Calculated properties

We ran PET-OMat-S (machine-learned potential) on NaMoTl2F6 in Fm-3m (+1% biaxial strain in the (111) plane) and found that its E_strain is 0.614 meV per atom and its average in-plane normal stress (+ tensile, − compressive) is 0.562 GPa.
We ran PBEsol on delafossite LaCuO₂ in R3̄m, no. 166 (uniaxial [112̄0] strain of +3%, laterally clamped) and found that its E_strain is 7.376 meV per atom and its applied uniaxial stress (σ > 0 for tension) is 4.599 GPa.
We ran vdW-DF3-opt1 on dimagnesium carbide in Fm3̄m, no. 225 (+3% biaxial strain parallel to (001), zero out-of-plane strain) and found that its E_strain is 18.02 meV per atom and its average in-plane normal stress (+ tensile, − compressive) is 7.535 GPa.
We ran vdW-DF-cx on NaCuC₂ (sodium copper carbide) in P4/mmm, no. 123 (+2% biaxial strain parallel to (110), zero out-of-plane strain) and found that its E_strain is 9.456 meV per atom and its average in-plane normal stress (+ tensile, − compressive) is 4.285 GPa.
We ran PBEsol on zircon-type bismuth vanadate ([001] axis strained uniaxially by +3%) and found that its E_strain is 7.793 meV per atom and its applied uniaxial stress (σ > 0 for tension) is 5.750 GPa.
We ran LDA on As1 Ba2 F2 Sb1 Zn2 in P4mm, no. 99 ([100] axis strained uniaxially by -1.5%) and found that its E_strain is 1.064 meV per atom and its applied uniaxial stress (σ > 0 for tension) is -1.239 GPa.
When GaAl₂N₃ (gallium aluminum nitride) in P4/nmm, no. 129 (+2.4% biaxial strain parallel to (110), zero out-of-plane strain) is calculated with PET-OMat-S+D3(BJ) (machine-learned potential), the E_strain is 15.65 meV per atom and the average in-plane normal stress (+ tensile, − compressive) is 11.33 GPa.
We ran PBEsol on half-Heusler NbRhSn ([111] axis strained uniaxially by -0.75%) and found that its E_strain is 0.680 meV per atom and its applied uniaxial stress (σ > 0 for tension) is -1.446 GPa.
We ran r2SCAN on orthorhombic zinc germanium nitride (uniaxial [100] strain of +2%, laterally clamped) and found that its E_strain is 4.638 meV per atom and its applied uniaxial stress (σ > 0 for tension) is 6.468 GPa.
When rhombohedral germanium telluride (+0.5% (0001) biaxial strain) is calculated with PBEsol, the E_strain is 0.406 meV per atom and the average in-plane normal stress (+ tensile, − compressive) is 0.495 GPa.
When Pb3 Se4 Sn2 Te1 in R3m, no. 160 (+4.5% shear deformation between [0001] and [11̄00]) is calculated with PBEsol, the E_strain is 8.979 meV per atom and the stress in shear is 2.257 GPa.
We ran EAM (force field) on TiPtAl in P63/mmc (-1.2% uniaxial strain along [11-20]) and found that its E_strain is 0.681 meV per atom and its applied uniaxial stress (σ > 0 for tension) is -1.071 GPa.
When strontium stannate in Cmcm, no. 63 ([100] axis strained uniaxially by +0.8%) is calculated with rigid-ion Morse (force field), the E_strain is 0.710 meV per atom and the applied uniaxial stress (σ > 0 for tension) is 2.122 GPa.
When Cs5F4Cl in C2/m (+3.38% shear strain between [100] and [010]) is calculated with r2SCAN, the E_strain is 1.556 meV per atom and the stress in shear is 0.493 GPa.
When Al1 As1 B2 P2 in Imm2, no. 44 (-0.5% (100) biaxial strain) is calculated with r2SCAN, the E_strain is 0.789 meV per atom and the average in-plane normal stress (+ tensile, − compressive) is -1.605 GPa.
When LaAlTe₂ (lanthanum aluminum telluride) in Pm, no. 6 ([001] axis strained uniaxially by -1.2%) is calculated with PBEsol, the E_strain is 1.261 meV per atom and the applied uniaxial stress (σ > 0 for tension) is -1.208 GPa.
We ran PET-OMat-S (machine-learned potential) on Zn2GeSiN4 in I-42m (-3% uniaxial strain along [001], other dimensions held) and found that its E_strain is 8.760 meV per atom and its applied uniaxial stress (σ > 0 for tension) is -8.631 GPa.
We ran r2SCAN+D3(BJ) on S3 Sb4 Se1 Te2 in R3m, no. 160 (+3.6% shear deformation between [112̄0] and [11̄00]) and found that its E_strain is 2.771 meV per atom and its stress in shear is 0.893 GPa.
When In2GaP2As in I-4m2 (+3% biaxial strain in the (001) plane, other dimensions held) is calculated with PBEsol, the E_strain is 18.69 meV per atom and the average in-plane normal stress (+ tensile, − compressive) is 3.897 GPa.
When delafossite silver gallium oxide in R3̄m, no. 166 (uniaxial [11̄00] strain of +3%, laterally clamped) is calculated with r2SCAN, the E_strain is 7.946 meV per atom and the applied uniaxial stress (σ > 0 for tension) is 7.059 GPa.
We ran GFN1-xTB (tight binding) on In₃Al₂P₅ (indium aluminum phosphide) in I4̄m2, no. 119 (-1% (001) biaxial strain) and found that its E_strain is 1.234 meV per atom and its average in-plane normal stress (+ tensile, − compressive) is -0.807 GPa.
When molybdenum trioxide-II (+4.5% biaxial strain parallel to (001), zero out-of-plane strain) is calculated with rVV10, the E_strain is 32.71 meV per atom and the average in-plane normal stress (+ tensile, − compressive) is 7.531 GPa.
When Cu2InGaTe4 in I-4 (+1.5% biaxial strain in the (110) plane) is calculated with PBEsol, the E_strain is 3.836 meV per atom and the average in-plane normal stress (+ tensile, − compressive) is 1.437 GPa.
When Ti₂NbSi₂ (titanium niobium silicide) in P4/mbm, no. 127 (uniaxial [110] strain of +3%, laterally clamped) is calculated with PET-OMat-S (machine-learned potential), the E_strain is 12.53 meV per atom and the applied uniaxial stress (σ > 0 for tension) is 8.396 GPa.